Simulation summary

r²SCAN run on rhombohedral SbSiTe3 (space group R-3, rhombohedral), carriers: electrons, per-atom: 0.02 finished: r2SCAN superconducting transition temperature at a doping of 0.02 electrons per atom = 1.2 K, superconducting critical temperature T_c at an electron doping of 0.02 per atom (anisotropic theory, r2SCAN) = 1.3 K, r2SCAN electron-phonon coupling constant λ at a doping of 0.02 electrons per atom = 0.53, logarithmic moment ω_log of the r2SCAN Eliashberg spectral function at a doping level of 0.02 e⁻/atom = 7.8 meV